Simulation summary

Task: estimate the r2SCAN result for the (021) surface of TlCu3Ti2Te5 [Cmcm].
Answer: E_surf 0.14 J m⁻²

Task: estimate the PBEsol result for CoPd5ZnS2 [I-4m2].
Answer: average volume per atom 14.6 Å³/atom

Q: What does r2SCAN give for the (110) surface of Ti2CrMn [Fm-3m]?
A: The E_surf is 2.14 J m⁻².

Q: What does r²SCAN+rVV10 give for the (13-3) surface of Ga2TeSe2 [Cc]?
A: The E_surf is 0.52 J m⁻².

Task: estimate the r²SCAN+rVV10 result for PbRuTeO6 [P-31c].
Answer: net spin moment 0.00 μ_B/atom

Task: estimate the r2SCAN result for L21 Co2VGa.
Answer: net spin moment 0.50 μ_B/atom
Experimentally, it has a saturation moment per atom of 0.49 μB.

Task: estimate the diffusion Monte Carlo on cohesion (with LDA's fixed nodes, against r²SCAN) result for AlAsO4 [P3_121].
Answer: change in cohesive energy on going from DFT to diffusion QMC 0.10 eV per atom

Q: What does HSE06 give for C16TeS2 [P-1]?
A: The calculated energy band gap is 0.00 eV.

Task: estimate the r²SCAN+rVV10 result for RuO3 [Pm-3m].
Answer: net spin moment 0.00 μ_B/atom

Task: estimate the r2SCAN result for Ti5TaB9 [Cmcm].
Answer: bulk modulus B_0 254 GPa

Q: What does r²SCAN+DMFT at 600 K with a fixed double counting give for Sc3Ti5N8 [R-3m]?
A: The proportion of states on the magnetic ions at the poorer edge of the DMFT band gap, defined as 0 if the gap is absent or set by a broad band is 0.00 %.

Q: What does r²SCAN+rVV10 give for In2Ge2Te5 [P1]?
A: The density ρ is 5.83 g/cm³, the energy relative to competing phases is 45 meV atom⁻¹ and the atomisation energy per atom is 3.11 eV per atom.

Q: What does r2SCAN give for CsFeSiO4 [Pna21]?
A: The largest atom-resolved magnetic moment is 3.70 Bohr magnetons, the saturation magnetic polarisation J_s is 0.00 T and the magnetic energy difference ΔE = E_other − E_FM (lowest-energy other order) is -21 meV per magnetic atom.

Task: estimate the r2SCAN result for Ba3WAs4 [P-42_1c].
Answer: density ρ 5.72 g/cm³ and atomisation energy per atom 4.13 eV per atom

Q: What does r²SCAN+rVV10 give for SnTeO4 [P2_1/c]?
A: The formation energy is -1.48 eV per atom.

Task: estimate the r2SCAN result for La3Sc7Ge8 [P-1] (NM calculation).
Answer: density ρ 5.47 g/cm³, atomisation energy per atom 4.90 eV per atom and electronic DOS g(E_F) 0.535 per eV per atom